Calculated properties

With r²SCAN+rVV10, we obtain for tetragonal Pb<sub>2</sub>WMoO<sub>8</sub> in I-4 a bulk modulus B<sub>0</sub> of 80 GPa.
With DFT-r2SCAN, we obtain for rhombohedral ScTi<sub>3</sub>C<sub>3</sub>N in R3m a bulk modulus B<sub>0</sub> of 246 GPa.